{"compound": "Ir(111) (clean surface)", "system": "surface Ir atom (bonded to 9 Ir, and to C of the adsorbate; 0.1 Å above the adsorbate-free surface's top heavy atom; one of 2 alike) beside reacted InMe3 (split into CH3In (on Ir) and 2 × CH3 (on Ir)), at a coverage of 0.98/nm²", "method": "RPBE ΔSCF on r²SCAN+rVV10 geometries", "remark": "its lab check passed, but had no case like this; other products may be lower", "Ir 4f7/2 core-electron binding energy (CEBE) from E_F on a scale anchored to one measured line [eV]": 60.50, "ΔBE(Ir 4f7/2) vs. the substrate peak [eV]": -0.31}